DFT results

r²SCAN+U gives AlVO4 (P3_121) an incompressibility of 13 GPa.
r2SCAN meta-GGA predicts that DyMg2Rh3 (I4/mmm) has an incompressibility of 123 GPa.
DFT (PBEsol) gives SrLa2Si2S2 (R-3m) an incompressibility of 74 GPa.
r²SCAN+rVV10 gives RbPrS2 (R-3m) an incompressibility of 44 GPa.